Computed values

* ScClI2 (C2/m): PET-OMat-S+D3(BJ) (machine-learned potential) frequency of the lowest Γ-point optical mode (negative values denote imaginary frequencies) 43.21 cm-1
* LiRhS2 (P-3m1): DFT (PBEsol) frequency of the lowest Γ-point optical mode (negative values denote imaginary frequencies) 191.9 cm-1
* InAl2PSb2 (P3m1): DFT (PBEsol) frequency of the lowest Γ-point optical mode (negative values denote imaginary frequencies) 35.29 cm-1
* TaRuCo2 (I4/mmm): DFT (PBEsol) frequency of the lowest Γ-point optical mode (negative values denote imaginary frequencies) 164.2 cm-1
* BaSn2O3 (C2/c): DFT (PBEsol) frequency of the lowest Γ-point optical mode (negative values denote imaginary frequencies) 40.73 cm-1
* SrNiH6 (R-3m): DFT (PBEsol) frequency of the lowest Γ-point optical mode (negative values denote imaginary frequencies) 110.9 cm-1
* BaAgF6 (C2/m): SevenNet-0 (machine-learned potential) (remark: doubtful) frequency of the lowest Γ-point optical mode (negative values denote imaginary frequencies) 42.82 cm-1
* SrRh2As2 (P21/c): MACE-MPA-0 (machine-learned potential) frequency of the lowest Γ-point optical mode (negative values denote imaginary frequencies) 23.42 cm-1
* Ta5Cu (C2/m): SevenNet-l3i5 (machine-learned potential) (remark: doubtful: it relaxed to a cell whose proportions differ from the given one's by over 8%) frequency of the lowest Γ-point optical mode (negative values denote imaginary frequencies) 62.24 cm-1
* Cr4ZnC2P (P-6m2): MACE-MPA-0 (machine-learned potential) frequency of the lowest Γ-point optical mode (negative values denote imaginary frequencies) 86.82 cm-1
* Fe2Pt2Ni3 (I4/mmm): PET-OMat-S (machine-learned potential) frequency of the lowest Γ-point optical mode (negative values denote imaginary frequencies) 47.82 cm-1
* CaZn2Bi2 (P-3m1): DFT (PBEsol) frequency of the lowest Γ-point optical mode (negative values denote imaginary frequencies) 27.35 cm-1